dehydrated amorphous SiO2 surface exposing strained silicon atoms and bearing 1.4 free OH groups per square nanometer, C atom (bonded to 3 H and N; one of 4 alike) of intact adsorbed SiMe2(NMe2)2, surface coverage 0.69 nm⁻²; r2SCAN ΔSCF on r2SCAN+rVV10 geometries (remark: not checked against measurements; one small patch, and a learned potential made the glass; the surface is metastable, as it has a lower form); C 1s core-level binding energy minus that of C bonded to 3 H and one N in SiMe2(NMe2)2(g) 0.86 eV; initial-state component of the C 1s chemical shift with respect to C with one N and 3 H neighbours in bis(dimethylamino)dimethylsilane vapour 1.71 eV; screening contribution to ΔBE(C 1s) relative to C bonded to 3 H and N in gaseous (CH3)2Si[N(CH3)2]2 -0.85 eV